Simulation summary

r²SCAN run on V3CrAl [C2/m] finished: maximum sphere-projected spin moment = 2.06 Bohr magnetons
r²SCAN run on Ba3YPtRuO9 [C2/m] finished: maximum sphere-projected spin moment = 1.47 Bohr magnetons
r²SCAN run on Fe2GaAl [I4/mmm] finished: maximum sphere-projected spin moment = 2.47 Bohr magnetons
r2SCAN+rVV10 run on Nb3FeSe8S2 [Pm, monoclinic] finished: maximum sphere-projected spin moment = 3.02 Bohr magnetons